Computed values

Calculations on a (100)-oriented surface of TiAgAl₂ (I-4m2) (3.9 Å film) with EAM (force field) yield an E_surf of 1.10 J/m^2.
Calculations on a (10-10)-oriented surface of Ta₅Mo (P-3m1) (4.0 Å film) with PET-OMat-S (machine-learned potential) yield an E_surf of 2.59 J/m^2.